First-principles data

- Au4GaSnSb2 in I4/mmm: r2SCAN reflectivity for light of wavelength 450 nm 82 %, reflectivity for light of wavelength 550 nm 79 %, reflectivity for light of wavelength 633 nm 77 %, reflectivity for light of wavelength 650 nm 78 %
- YZr5N6 in C2/m: r2SCAN reflectivity for light of wavelength 450 nm 66 %, reflectivity for light of wavelength 550 nm 91 %, reflectivity for light of wavelength 633 nm 94 %, reflectivity for light of wavelength 650 nm 94 %
- Sc2Ni6P5 in I4/mmm: r2SCAN reflectivity for light of wavelength 450 nm 43 %, reflectivity for light of wavelength 550 nm 45 %, reflectivity for light of wavelength 633 nm 51 %, reflectivity for light of wavelength 650 nm 52 %
- Ni8ZnGe2 in Immm: r2SCAN reflectivity for light of wavelength 450 nm 50 %, reflectivity for light of wavelength 550 nm 61 %, reflectivity for light of wavelength 633 nm 66 %, reflectivity for light of wavelength 650 nm 67 %
- CaZrRh in P4/nmm: r2SCAN reflectivity for light of wavelength 450 nm 40 %, reflectivity for light of wavelength 550 nm 37 %, reflectivity for light of wavelength 633 nm 50 %, reflectivity for light of wavelength 650 nm 53 %
- BaSrAuGe2Si in Fmmm: r2SCAN reflectivity for light of wavelength 450 nm 40 %, reflectivity for light of wavelength 550 nm 45 %, reflectivity for light of wavelength 633 nm 44 %, reflectivity for light of wavelength 650 nm 43 %
- Y2HfTaN4 in P2/m: r2SCAN reflectivity for light of wavelength 450 nm 30 %, reflectivity for light of wavelength 550 nm 73 %, reflectivity for light of wavelength 633 nm 81 %, reflectivity for light of wavelength 650 nm 82 %
- Ca2RhZn in Amm2: r2SCAN reflectivity for light of wavelength 450 nm 50 %, reflectivity for light of wavelength 550 nm 57 %, reflectivity for light of wavelength 633 nm 56 %, reflectivity for light of wavelength 650 nm 57 %